First-principles data

compound & system & theory & remark & isotropic ¹³⁷Ba hyperfine coupling a [MHz] & anisotropic ¹³⁷Ba hyperfine parameter b (A∥ = a + 2b) [MHz] \\
\hline
monoclinic hafnium oxide & barium-barium pair (BaHf–BaHf), charge -1, spin 1/2, about C1 symmetry, nucleus: Ba with 10 O at 2.32 to 3.31 Å, part of the defect, 2.45 Å from the atom with the most spin & PBEsol on HSE06 geometries & this charge is never the stable one; the isotropic part lacks core polarization & 51.2 & 26.5 \\